Computed values

With RPBE on rescaled PBEsol geometries, we obtain for a freestanding 0.46-nm-diameter nanowire oriented along the [110] direction of Co (Fm-3m, no. 225) (4-atom repeat unit) a largest atomic moment, m_max of 1.87 Bohr magnetons, a minimum local magnetic moment (negative if antiparallel to the largest) of 1.85 Bohr magnetons and a net total of the atom-resolved magnetic moments (4-atom cell) of 7.44 Bohr magnetons.